DFT results

optB88-vdW gives rhombohedral KIrSe2 in R-3m a bulk modulus of 62 GPa.

r2SCAN gives SnGe3Pb6 in I-4m2 a volume of 35.3 Å³ per atom.

LDA predicts that VRu3 in Imm2 has a calculated band gap of 0.00 eV.

r2SCAN predicts that rhombohedral In4NPSb2 in R3m (biaxial ε∥ = -3%, (0001) plane) has a lattice constant a of 4.109 Å, a lattice constant c of 43.31 Å, a density of 5.883 g/cm³, a mean distance to the nearest neighbour of 2.492 Å, a shortest distance from N to its first shell of neighbours of 2.165 Å and a longest distance from N to its first shell of neighbours of 2.165 Å.

PET-OMat-S (machine-learned potential) predicts that tetragonal Ba2Ag2Pd2Sb3 in I-4m2 has a volume of 28.0 Å³ per atom.

HSE06+D3 gives rhombohedral Bi3SbS2Te4 in R3m (biaxial ε∥ = -1.2%, (0001) plane) a calculated smallest direct gap of 1.148 eV, an energy relative to the unstrained cell of 2.404 meV/atom and a mean in-plane stress, positive in tension of -1.044 GPa.

PBEsol+D3(BJ) predicts that villiaumite (sodium fluoride) (biaxial ε∥ = -1.6%, (001) plane) has an electron effective mass of 0.56 electron masses.

evGW0@r²SCAN gives trigonal BaAgAlF6 in P312 (1.5 GPa) a calculated smallest direct gap of 7.196 eV.

PBEsol gives Co2AlSn2 in P-3m1 a calculated band gap of 0.00 eV.

PET-OMat-S (machine-learned potential) gives orthorhombic ZrV2C in Cmcm (biaxial ε∥ = +2.4%, (010) plane) a volume of 13.3 Å³ per atom.

PET-MAD-S 1.6 (machine-learned potential) gives monoclinic ordered GaAsSe1.5Te1.5 in P2/m (-1% strain applied along the [010] axis) a volume of 26.1 Å³ per atom.

RS-DDH gives trigonal Fr2SnH6 in P-3m1 a calculated smallest direct gap of 3.058 eV.